DFT results

Formula; Space group; Theory; Remark; net magnetic moment μ [μB per atom]
Nb3O9Rb; C2/m, no. 12; HSE06; -; 0.00
Al12FeMo11O36; Cm, no. 8; r²SCAN+U; the magnetic order is undecided; 0.00
Ba3GeI2; C2/m, no. 12; HSE06; -; 0.00
AgBa14F46Tl6; P-3, no. 147; r2SCAN; -; 0.00
Ba2CeO4; I4/mmm, no. 139; r2SCAN; -; 0.00
NbAs; Pmmn; r2SCAN; -; 0.00
LiTiZn2; Fm-3m, no. 225; r2SCAN; the magnetic order is undecided; 0.00
Be12C5MgN2; R-3m, no. 166; r²SCAN+rVV10; -; 0.00
Cu16OTi3; P-3, no. 147; r2SCAN; -; 0.00
Ga3Pd4Sb; P2_1, no. 4; r2SCAN; -; 0.00
C2Os2W; P6_3/mmc, no. 194; r2SCAN; -; 0.00
Fe2O4Sr; I422, no. 97; r²SCAN+U; -; 0.00
O8Pb2SrV2; R-3m, no. 166; r2SCAN; -; 0.00
As7Cd12Te2; C2/m, no. 12; r2SCAN; -; 0.00
PrIrH6; R-3m; r2SCAN; 4f moments left out; 0.00
Ce3O16P4; P1, no. 1; r²SCAN+U; -; 0.00
ordered Ti3Sn2W1.5Mo0.5O16; P1, no. 1; r²SCAN+rVV10; -; 0.00
Cs2CuLi3Te3; C2/m, no. 12; HSE06+D3; -; 0.00
Ge2MoO6; P2_1/c, no. 14; r²SCAN+U; the magnetic order is undecided; 0.22
AgSe2Tl; Pna2_1, no. 33; r²SCAN+rVV10; -; 0.00
AlAsBe7Te7; Pmm2, no. 25; r²SCAN+rVV10; -; 0.00
CsSi4Te4Zr4; Cmmm, no. 65; r²SCAN+rVV10; -; 0.00
BiCoO3; R-3, no. 148; r²SCAN+U; -; 0.00
BaPt4Sb6; R-3, no. 148; r²SCAN+rVV10; -; 0.00
B2BaO4; R-3, no. 148; r²SCAN+rVV10; -; 0.00
N8Pb2Zr9; P-3m1, no. 164; r2SCAN; -; 0.00
Ba2PbPd; P2_1/m, no. 11; PBEsol; -; 0.00
BaO; P4/nmm, no. 129; r2SCAN; -; 0.00
Hf4InNb8Sb8Si12Te4; Cmmm, no. 65; r²SCAN+rVV10; -; 0.00
CuMgBe2AlO5; R3m; r2SCAN; -; 0.00
C7Pb3Zr8; P-6m2, no. 187; r2SCAN; -; 0.00
MoO5Th2; I4/m, no. 87; r2SCAN; -; 0.00